DFT results

compound & symmetry & system & theory & remark & result \\
\hline
sapphire (Al$_{2}$O$_{3}$) & - & Ga incorporated on the Al sublattice, charge -1, spin 1/2, about C3 symmetry, nucleus: Al with 6 O at 1.85 to 1.99 Å, 4.92 Å from the atom with the most spin, mean of 3 alike & r²SCAN on HSE06 geometries & this charge is never the stable one; the isotropic part lacks core polarization & ²⁷Al Fermi contact coupling A$_{iso}$ 6.49 MHz; b(²⁷Al) = (A$_{∥}$ − A$_{iso}$)/2 0.19 MHz \\
prereaction complex for the insertion WOCl$_{4}$(g) + SiF$_{2}$(g) → WO(SiClF$_{2}$)Cl$_{3}$(g) & - & multiplicity: singlet & ωB97X-D3(BJ) & - & entropy relative to the separated reactants at 298 K and 1 bar -153.5 J/(mol K); W–F bond length (additional bond between the reactants) 2.36 Å; Mayer bond index of the additional W–F bond joining the two reactants 0.19; Hirshfeld partial charge summed over the first reactant's atoms 0.06 e \\
Si substituting for Sc at the Σ3 (112)[1-10] symmetric tilt grain boundary in L12 Al3Sc & - & most stable site, one solute atom per 1.64 nm² & r²SCAN & - & r$_{min}$(Si–Al) measured from the solute 2.79 Å; r$_{min}$(Si–Sc) measured from the solute 2.80 Å; Q$_{Bader}$(Si solute) -1.44 e; Si solute Voronoi volume 18.4 Å3 \\
low-density a-InGaZnO$_{4}$ (ρ = 5.24 g/cm³) & - & Zn atom (bonded to 4 O at 1.94 to 2.05 Å), undefected host, quenched structure no. 3 & r²SCAN with semicore states & such values missed their lab check; a learned potential made the glass & ⁶⁷Zn quadrupolar coupling constant C_Q 31.1 MHz \\
non-crystalline Al$_{2}$SiO$_{5}$ & - & reaction Si-O + HF → Si-F + H-O of one molecule with one Si-O bond, at one Si–O–Al linkage of 155° chosen for a low-energy product, scissile bond 1.61 Å, 4 O around the attacked Si, 1 Si and 1 Al around the leaving O & r²SCAN+rVV10 & this method missed its lab check on reaction energies; a learned potential made the glass; other bonds change too; the search is unsure in glasses with a metal; the molecule splits at another bond first & ΔG$_{rxn}$ (25 °C, each gas at 1 bar) -0.67 eV; ΔG$_{rxn}$ (400 °C, each gas at 1 bar) -0.07 eV; ΔG$_{rxn}$ (900 °C, each gas at 1 bar) 0.69 eV \\
amorphous HfO2 with 6.7 OH per nm² & - & 1,2,4-triazole adsorbed, 1.19 nm² cell & r²SCAN+rVV10 & not checked against measurements; one patch of a glass that a learned potential made & ΔE$_{ads}$ for the molecularly adsorbed state (negative = stable) -1.50 eV \\
the gas-phase dissociative ionization e⁻ + SbOF3 → SbOF2 + F⁺ + 2 e⁻ & - & - & CCSD(T)//ωB97X-D3(BJ) & not checked against measurements & thermochemical onset at 0 K 21.33 eV \\
elementary step *CoCl → *Co + *Cl on the Si-terminated (111) surface of CoSi$_{2}$ & - & - & rev-vdW-DF2 & this method puts whole depositions too far uphill & surface reaction energy ΔE, each adsorbate in its own cell -0.01 eV \\
gas-phase reaction CdMe2 + NH3 → CdMe(NH2) + CH4 & - & - & ωB97M-V//PBE0-D3(BJ) & not checked against measurements & ΔH_298K for the reaction -19.3 kJ mol⁻¹; G(products) − G(reactants) at 298 K and 1 bar -23 kJ mol⁻¹; G(products) − G(reactants) at 500 K and 1 bar -26 kJ mol⁻¹; G(products) − G(reactants) at 700 K and 1 bar -28 kJ mol⁻¹ \\
reaction Cu(dmap)2* → Cu(CH3N(CH3)CH2C(CH3)O)(dmap)* + H* on Al-terminated θ-CuAl2(001) precovered with 21.9 Cu per nm² & - & 1.83 nm² cell, dmap: 1-dimethylamino-2-propoxide & rev-vdW-DF2 & this method missed its lab check on clean surfaces' barriers; the surface itself rearranges; a bond is so stretched that an adsorbate may be little more than its pieces; the layer has a lower arrangement that the search missed; the barrier may be far too high, as the path may not begin at the reactant's lowest pose; the layer rearranges into a lower form than its reference; the layer is metastable & activation energy from the adsorbed reactant 1.34 eV \\
(110)-oriented SrTiO$_{3}$/BaTiO$_{3}$ perovskite superlattice & - & 3 and 1 cation planes in turn, stress-free, space group Pm, pseudocubic axes a ≤ b & PBEsol on r²SCAN+rVV10 geometries & this method missed its lab check & optical relative permittivity parallel to a 6.16; ε$_{∞}$ along b 6.16; optical dielectric constant along the c axis 6.27 \\
reactant complex of the gas-phase reaction Hf(CH3O)3Cp + SiH3OH → Hf(OSiH3)(CH3O)3 + CpH & - & singlet; second reactant: a molecular model of a lone silanol, in its smallest model; surface modeled: silica & ωB97X-D3(BJ) & - & H–C separation for the bond created by the reaction 3.49 Å; H-C Mayer bond order (bond formed by the reaction) 0.00 \\
non-crystalline In-Ga oxide of metal composition In:Ga = 3:1 & - & O atom (bonded to 3 In and 1 Ga; 2.94 Å from the defect) at an O vacancy holding two H (charge +2; as one H on metal and a hydroxyl; the missing O was bonded to 3 In; nearest metals In at 1.8 Å, In at 2.2 Å, In at 2.3 Å, In at 3.7 Å and In at 3.7 Å) & HSE06 on r²SCAN geometries & such values missed their lab check; a learned potential made the glass & ¹⁷O quadrupolar coupling constant C_Q -2.58 MHz \\
rearranged OH-terminated amorphous SiO$_{2}$ after adsorption of 4.1 HF/nm² & - & removal of one surface atom as SiF4(g), periodic surface cell, 1.45 nm² in area & HSE06//r²SCAN+rVV10 & not checked against measurements; a rebuilt layer, which a real surface needn't reach; an upper bound; one patch of a glass that a learned potential made & removal energy at the easiest site found, with any ligands taken from the surface 4.32 eV \\
gas-phase addition of HCHO to MoO$_{2}$Br$_{2}$ to form Mo(HCOO)(OH)Br$_{2}$ & - & - & CCSD(T)//ωB97X-D3(BJ) & not checked against measurements; its basis overbinds saddles with such heavy atoms, so the barrier is probably too low & enthalpy change from the isolated reactants to the transition state of step 1 of 2 on the S = 1 surface at 298 K 249.4 kJ mol⁻¹ \\
β-Si3N4 & P63/m & interstitial Ir, net spin 1 μB at charge +2 and 2 μB at charge +1 & DD-r²SCAN & - & ΔQ (+2/+1) 1.86 amu^½ Å; max. atomic displacement, +2/+1 0.20 Å \\